First-principles data

crystal, space group, case, theory, remark, result
surface reaction SiH(CH3)3_ads → Si(CH3)3_ads + H_ads on single-crystal Co(0001), -, -, harmonic transition-state theory on optB88-vdW//rev-vdW-DF2, "the same calculation in rev-vdW-DF2 missed its lab check on barriers; the path may rise further; it probably has a faster way to split; only an estimate, as no saddle converged", log10 k_fwd (s⁻¹) at 200 °C 7.2; log10 k_fwd (s⁻¹) at 300 °C 7.9; log10 k_fwd (s⁻¹) at 400 °C 8.5; log10 of the reverse reaction rate per site in s⁻¹ at unit coverages and 300 °C 1.4; log10 of the reaction probability per gas-surface collision at 300 °C -2.8
α-cristobalite SiO2(101) with 4.9 single silanols per nm², -, "reaction O-SiHCl2* + H2O + H2O → O-SiHCl(OH)* + HCl + H2O (co-reactant's ligand exchange; following O-H* + SiHCl3 → O-SiHCl2* + HCl; the grafted Si is bonded to one O of the surface), 1.63 nm² cell", transition-state theory on rev-vdW-DF2//r²SCAN+rVV10, r2SCAN+rVV10 missed its lab check on barriers; a higher saddle may lie on the way; the products lie above the transition state, "log10 of the surface reaction rate constant in s⁻¹, starting from the adsorbed state, at 100 °C 4.5; log10 of the surface reaction rate constant in s⁻¹, starting from the adsorbed state, at 200 °C 6.1; log10 of the surface reaction rate constant in s⁻¹, starting from the adsorbed state, at 300 °C 7.0; log10 of the surface reaction rate constant in s⁻¹, starting from the adsorbed state, at 400 °C 7.7"
RuAl(110) (clean surface), -, "O atom (bonded to C, and to Ru of the surface; one of 2 alike) of intact adsorbed CO2, coverage 1.00 per nm²", r²SCAN+rVV10, -, O-C bond distance 1.23 Å; adsorbate–surface O–Ru bond length 2.30 Å; vertical offset Δz from the highest non-H atom of the pre-adsorption surface 2.5 Å
zinc-blende GeSi, F-43m, "interstitial N, ordered model, charge -1", GGA-PBEsol, "from a small supercell, whose images affect the defect strongly", nearest-neighbor N–Si distance 1.70 Å; N–Si stretching force constant for the nearest Si atom 20.5 eV/Å²; 2nd shortest N-Si interatomic distance around N 1.78 Å; N–Si stretching force constant for the 2nd nearest Si atom 12.7 eV/Å²; nearest-neighbor N–Ge distance 1.94 Å; N–Ge stretching force constant for the nearest Ge atom 11.5 eV/Å²